First-principles data

r2SCAN+D3(BJ) predicts that a nanosheet of ordered WS0.5Se1.5 (space group C2/m) (1 layer thick) has a cleavage energy of 0.46 J/m2.
DFT (PBE) predicts that ZrMoN2 (space group P-6m2) has a lattice constant a of 3.006 Å, a lattice constant c of 5.640 Å, a density of 8.095 g/cm³, a mean distance to the nearest neighbour of 2.199 Å and a shortest distance between two atoms of 2.160 Å.
DFT (PBE) predicts that ScCu2AlO4 (space group P2/m) has a lattice constant a of 5.349 Å, a lattice constant b of 3.065 Å and a lattice constant c of 5.975 Å.
r2SCAN meta-GGA gives the IrCoGeSi (001) surface (space group P21) (9.4 Å thick layer) a surface energy of 1.44 J/m2.
DFT (PBEsol) predicts that the (001) surface of cattierite (cobalt disulfide) (10.8 Å thick layer) has a work function of 4.82 eV.
DFT-LDA predicts that the neutral cesium vacancy in Cs2CdPbF6 (space group Fm-3m) (40-atom supercell, referenced to the pure elements) has a formation energy of 4.65 eV.
DFT (PBE) gives the (101) surface of theta-Al2Cu (space group I4/mcm) (7.6 Å film) a surface energy of 1.10 J/m2.
DFT-LDA predicts that the (111) surface of NiSi2 (space group Fm-3m) (12.4 Å film) has a work function of 4.69 eV. Experiment gives NiSi2 (Fm-3m) a work function of 5.03 eV.
MACE-MPA-0 (machine-learned potential) predicts that the Sn3SSeTe (11-20) surface (space group P3m1) (8.5 Å thick layer) has a surface energy of 0.12 J/m2.
r2SCAN meta-GGA gives W2MoSi6 (space group Fmmm) a lattice constant a of 4.541 Å, a lattice constant b of 7.809 Å, a lattice constant c of 13.62 Å, a density of 8.694 g/cm³, a mean distance to the nearest neighbour of 2.587 Å and a shortest distance between two atoms of 2.574 Å.
r2SCAN meta-GGA predicts that the neutral hydrogen interstitial in hcp aluminum (48-atom supercell, referenced to the pure elements) (remark: doubtful: it includes the strain energy of another functional's geometry) has a formation energy of 0.79 eV.
DFT (PBEsol) gives Ga6Al5InAs3Sb9 (space group Cm) an energy of mixing from Ga2Al2AsSb3 and Ga2In2AsSb3 in the R3m structure of -3.231 meV/atom.